DFT results

Crystal; System; Method; Remark; Result
bare amorphous InGaZnO4; "Si atom (bonded to 3 H and N; Si-N 1.74 Å) of intact adsorbed trisilylamine, coverage 0.86 per nm²"; HSE06 ΔSCF on r²SCAN+rVV10 geometries; "its lab check passed, but had no case like this; one small patch, and a learned potential made the glass; at best metastable, as a reacted form is lower"; binding energy Eb of the silicon 2p3/2 level with respect to the vacuum level of the surface without adsorbates (calibrated to one measured line) 107.08 eV
Si(100)-(2×1) with every dimer capped by one OH and one H, the OH groups aligned on one side of the row; "surface Si atom (bonded to O and 2 Si, and to C of the adsorbate; 1.4 Å below the adsorbate-free surface's top heavy atom) beside reacted CO (inserted into a surface Si-Si bond), coverage 0.85 per nm²"; HSE06 ΔSCF on r²SCAN+rVV10 geometries; other products may be lower; "binding energy Eb of the silicon 2p3/2 level with respect to the vacuum level of the surface without adsorbates (calibrated to one measured line) 104.61 eV; ΔBE(Si 2p3/2) vs. the substrate peak 0.93 eV"
hydroxylated monoclinic HfO2(-111), with 2.3 terminal OH and 2.3 bridging OH per nm²; "Si atom (in ClSi; bonded to Cl, and to 2 O of the surface) of reacted SiCl2 (split into ClSi (on Hf and O) and Cl (on Hf)), coverage 0.76 per nm²"; r²SCAN ΔSCF on r²SCAN+rVV10 geometries; "its lab check passed, but had no case like this; other products may be lower"; binding energy Eb of the silicon 2p3/2 level with respect to the vacuum level of the surface without adsorbates (calibrated to one measured line) 106.65 eV
clean Si-Co-Si trilayer-terminated CoSi2(111); "surface Si atom (bonded to 3 Co and 2 Si, and to Cl and Ta of the adsorbate; level with the adsorbate-free surface's top heavy atom) beside reacted TaCl5 (split into Cl3Ta (on Co and Si), Cl (on Si) and Cl (on Co and Si)), coverage 0.91 per nm²"; PBEsol ΔSCF on r²SCAN+rVV10 geometries; "its lab check passed, but had no case like this; other products may be lower"; "Si 2p3/2 BE (vs. EF, one-point calibration to experiment) 99.79 eV; ΔBE(Si 2p3/2) vs. the substrate peak 0.21 eV"
α-quartz SiO2(10-10) with 7.6 vicinal silanols per nm²; "Si atom (in C3H9Si; bonded to 3 C, and to O of the surface) of the adsorbed product of the step O-H* + SiMe3(NMe2) → O-SiMe3* + HNMe2, coverage 0.76 per nm²"; PBEsol ΔSCF on r²SCAN+rVV10 geometries; "its lab check passed, but had no case like this; the product may have lower forms"; "binding energy Eb of the silicon 2p3/2 level with respect to the vacuum level of the surface without adsorbates (calibrated to one measured line) 106.48 eV; ΔBE(Si 2p3/2) vs. the substrate peak -2.05 eV"
bare (010) surface of NiSi (space group Pnma, b < a and b < c); "surface Si atom (bonded to 4 Ni and Si, and to C of the adsorbate; 0.1 Å above the adsorbate-free surface's top heavy atom) beside reacted CF3COOH (split into OH (on Si) and C2F3O (on Ni and Si)), coverage 0.89 per nm²"; PBEsol ΔSCF on r²SCAN+rVV10 geometries; "its lab check passed, but had no case like this; the thin slab distorts; the surface is metastable, as it has a lower form; other products may be lower"; "Si 2p3/2 BE (vs. EF, one-point calibration to experiment) 99.32 eV; ΔBE(Si 2p3/2) vs. the substrate peak -0.45 eV"
a-Si3N4 with 4.3 NH2 sites and 4.3 NH sites per nm² of surface; "surface Si atom (bonded to 4 N; 2.6 Å below the surface's top heavy atom; one of 12 alike)"; r²SCAN ΔSCF on r²SCAN+rVV10 geometries; "its lab check passed, but had no case like this; one small patch, and a learned potential made the glass; the surface is metastable, as it has a lower form"; "Si 2p3/2 core-electron binding energy (CEBE) relative to vacuum after calibration to a single measured line 105.38 eV; ΔBE(Si 2p3/2) vs. the substrate peak 0.15 eV; initial-state contribution to the Si 2p3/2 core-level shift relative to the substrate peak 0.05 eV; relaxation contribution to the Si 2p3/2 chemical shift with respect to the substrate peak 0.10 eV"
Ru(0001)-p(2×2)-O (θ = 1/4, hcp sites); Si atom (bonded to 3 H, and to 3 Ru of the surface) of intact adsorbed SiH3, coverage 0.99 per nm²; r²SCAN ΔSCF on r²SCAN+rVV10 geometries; "its lab check passed, but had no case like this; at best metastable, as a reacted form is lower"; Si 2p3/2 BE (vs. EF, one-point calibration to experiment) 99.40 eV
bare Mo(110); "Si atom (in SiH; bonded to H, and to 3 Mo of the surface) of reacted SiH2Cl2 (split into SiH2 (on Mo) and 2 × Cl (on Mo)), coverage 0.89 per nm²"; RPBE ΔSCF on r²SCAN+rVV10 geometries; "its lab check passed, but had no case like this; other products may be lower"; Si 2p3/2 BE (vs. EF, one-point calibration to experiment) 99.08 eV
bare C54-TiSi2(001); "surface Si atom (bonded to 4 Ti and Si, and to Ru of the adsorbate; 0.1 Å above the adsorbate-free surface's top heavy atom) beside intact adsorbed RuCp2, coverage 0.64 per nm²"; PBEsol ΔSCF on r²SCAN+rVV10 geometries; "its lab check passed, but had no case like this; the thin slab distorts; the surface is metastable, as it has a lower form; partly dissociated, with a bond stretched by over 18%"; "Si 2p3/2 BE (vs. EF, one-point calibration to experiment) 99.37 eV; ΔBE(Si 2p3/2) vs. the substrate peak 0.22 eV"
pristine Cu(111); Si atom (bonded to 4 H, and to 2 Cu of the surface) of intact adsorbed SiH4, coverage 1.14 per nm²; r²SCAN ΔSCF on r²SCAN+rVV10 geometries; its lab check passed, but had no case like this; Si 2p3/2 BE (vs. EF, one-point calibration to experiment) 100.10 eV
gaseous disilane (Si2H6); "Si atom (bonded to 3 H and Si; one of 2 alike), isolated molecule"; r²SCAN ΔSCF on r²SCAN+rVV10 geometries; -; "Si 2p3/2 core-electron binding energy (CEBE) relative to vacuum after calibration to a single measured line 106.58 eV; silicon 2p3/2 core-electron binding energy shift (ΔCEBE) from Si bonded to 4 H in gaseous SiH4 -0.52 eV; initial-state term of ΔEB(Si 2p3/2) relative to Si attached to 4 H in SiH4 gas 0.03 eV; electronic relaxation part of the silicon 2p3/2 XPS shift, referenced to Si attached to 4 H in SiH4 vapour -0.55 eV"